Computed values

According to HISS, a Si vacancy near the SiO2/4H-SiC(0001) and (000-1) interfaces (3.2 Å into the 4H-SiC from interface 1, the Si face, (0001), of 4H-SiC against SiO2, at a site bonded to 4 C) (remark: one site in one model; the defect moves or rebonds away from this site; the same calculation in HSE06 missed its lab check) has a thermodynamic transition level ε(+2/+1) relative to the 4H-SiC valence band maximum of 1.32 eV and a thermodynamic transition level ε(+1/-1) relative to the 4H-SiC valence band maximum of 2.01 eV.